tetragonal TaTiCrRu [P4mm] was studied in BEEF-vdW, where its DOS within ~0.2 eV of E_F equals 0.698 states/eV per atom, its average Fermi velocity equals 3.889 10⁵ m/s, its spin polarization near E_F equals -9.99 % and its largest local magnetic moment (spin contribution) equals 0.661 μ_B.

Zr2TiZn [P42/mmc] (on the lattice of Zr2TiAu) was studied in r2SCAN+SOC, where its DOS within ~0.2 eV of E_F equals 0.976 states/eV per atom.

orthorhombic Hf2AlN [Immm] was studied in optB86b-vdW, where its DOS within ~0.2 eV of E_F equals 0.547 states/eV per atom and its average Fermi velocity equals 4.150 10⁵ m/s.

Within LDA, cubic TiRuCoGa [F-43m] is found to have a DOS within ~0.2 eV of E_F of 0.137 states/eV per atom.